Calculated properties

Within PBE+U, monoclinic F6FeNiTl in No. 15 is found to have a max. atomic spin moment m_s of 4.420 Bohr magnetons.
In the lab, BaMnO3 (hexagonal, P63/mmc) shows an ordered moment of 3 μB (for Mn, 1.8 K). 9R-barium manganite was studied in DFT-r2SCAN (remark: not the ground state), where its max. atomic spin moment m_s equals 2.762 Bohr magnetons.
rhombohedral Bi2GdY in No. 166 (using the GdYSb2 cell parameters) was studied in DFT-r2SCAN, where its max. atomic spin moment m_s equals 7.067 Bohr magnetons.
spinel CoFe2O4 in Fd-3m was studied in DFT-r2SCAN, where its max. atomic spin moment m_s equals 4.090 Bohr magnetons.
Within PBEsol+D3(BJ), hexagonal CuGeIn2O6 in No. 187 (+1.5% biaxial strain parallel to (11-20)) is found to have a max. atomic spin moment m_s of 0.587 Bohr magnetons.
Within DFT-HSE06, tetragonal CaO4RuSr in No. 107 is found to have a max. atomic spin moment m_s of 1.112 Bohr magnetons.
Within DFT-PBE, orthorhombic AgB2V2 in No. 63 is found to have a max. atomic spin moment m_s of 0.000 Bohr magnetons.
tetragonal CrN3NbZr in No. 107 (+0.5% biaxial strain parallel to (001)) was studied in DFT-PBE (remark: doubtful: differences from other cells or methods may come from unequal k-meshes, smearings or other settings), where its max. atomic spin moment m_s equals 2.199 Bohr magnetons.